Calculated properties

amorphous InGaZnO4 (cooled at 3 K/ps), defect-free
functional: LAK ΔSCF on r2SCAN geometries
remark: such values missed their lab check; a learned potential made the glass
change in the mean binding-energy difference O 1s less Ga 2p (relative to crystalline β-Ga2O3, mean over 7 quenched samples): -0.23 eV
change in the mean binding-energy difference O 1s less Ga 2p (relative to crystalline β-Ga2O3, lowest of 7 quenched samples): -0.29 eV
change in the mean binding-energy difference O 1s less Ga 2p (relative to crystalline β-Ga2O3, highest of 7 quenched samples): -0.13 eV
1σ scatter of the shift in mean BE(O 1s) − mean BE(Ga 2p) over 7 quenched structures: 0.06 eV
change in the mean binding-energy difference O 1s less In 3d (relative to crystalline In2O3, mean over 7 quenched samples): 0.15 eV
change in the mean binding-energy difference O 1s less In 3d (relative to crystalline In2O3, lowest of 7 quenched samples): -0.01 eV

Ga$_{2}$O$_{3}$ (amorphous), quenched sample no. 4, free of defects
functional: r2SCAN ΔSCF
remark: such values missed their lab check; a learned potential made the glass
shift in the mean binding-energy separation (O 1s minus Ga 2p) with respect to crystalline β-Ga$_{2}$O$_{3}$: -0.12 eV

a-InGaZnO (In:Ga:Zn = 5:1:6), no defects introduced
functional: HSE06 ΔSCF on r2SCAN geometries
remark: such values missed their lab check; a learned potential made the glass
change in the mean binding-energy difference O 1s less Ga 2p (relative to crystalline β-Ga2O3, mean over 4 quenched samples): -0.44 eV
change in the mean binding-energy difference O 1s less Ga 2p (relative to crystalline β-Ga2O3, lowest of 4 quenched samples): -0.54 eV
change in the mean binding-energy difference O 1s less Ga 2p (relative to crystalline β-Ga2O3, highest of 4 quenched samples): -0.26 eV
1σ scatter of the shift in mean BE(O 1s) − mean BE(Ga 2p) over 4 quenched structures: 0.12 eV
change in the mean binding-energy difference O 1s less In 3d (relative to crystalline In2O3, mean over 4 quenched samples): -0.07 eV
change in the mean binding-energy difference O 1s less In 3d (relative to crystalline In2O3, lowest of 4 quenched samples): -0.09 eV

a-Ga-Zn-O (cation ratio Ga:Zn = 1:1), quenched sample no. 2, free of defects
functional: HSE06 ΔSCF on r2SCAN geometries
remark: such values missed their lab check; a learned potential made the glass
shift in the mean binding-energy separation (O 1s minus Ga 2p) with respect to crystalline β-Ga$_{2}$O$_{3}$: -0.16 eV
Δ[E$_{B}$(O 1s) − E$_{B}$(Zn 2p)] (mean binding energies, relative to crystalline ZnO): -0.22 eV